Q: What does a mean-field microkinetic model on RPBE//rev-vdW-DF2 (worse than guessing on published processes) give for thermal ALD of Rh on Rh(111) from Rh(acac)(CO)2, then O2, then CH3OH (doses: 10 Pa for 2 s then 100 Pa for 10 s then 100 Pa for 10 s, with 5 s purges, acac: acetylacetonate) (remark: this model missed its lab check; depends on steps whose barriers are unknown; the model has no sink for the precursor's carbon, so any that stays limits growth; self-limited growth; the outcome rests on a by-product's vapour pressure, which is very unsure)?
A: The net growth per cycle (GPC) of Rh at 400 °C is 0.79 atoms/nm².